With DFT-LDA, we obtain for chalcopyrite MgSnAs2 [I-42d, #122] (remark: doubtful: it includes the strain energy of another functional's geometry) a formation energy of -0.28 eV/atom.
With PET-MAD-S 1.6+D3(BJ) (machine-learned potential), we obtain for ordered Mg0.25Zn0.75I2 [P-3m1, #164] a formation energy of -0.99 eV/atom.
With DFT (PBE), we obtain for ordered In0.5Ga0.5BSb2 [Cm, #8] a formation energy of 0.34 eV/atom.
With DFT (PBEsol), we obtain for ordered Al2Hf0.5Zr0.5O5 [Amm2, #38] a formation energy of -3.23 eV/atom.
With MACE-MPA-0+D3(BJ) (machine-learned potential), we obtain for Be3ZnSTe2Se [Cm, #8] a formation energy of -0.53 eV/atom.
With SevenNet-0 (machine-learned potential), we obtain for CsBiF6 [R-3, #148] a formation energy of -2.21 eV/atom.
With DFT (PBEsol), we obtain for InGaSbBi [R3m, #160] a formation energy of 0.01 eV/atom.
Calculations on GeBiSbTe4 [R3m, #160] with r2SCAN+rVV10 yield a formation energy of -0.15 eV/atom.